Compound  Symmetry  System  Functional  Ionisation energy [eV]
Ba2CaTe3  P-3m1  (10-11) surface, ending in half a plane of Ca over Te, from the bulk band edges  HSE06  4.57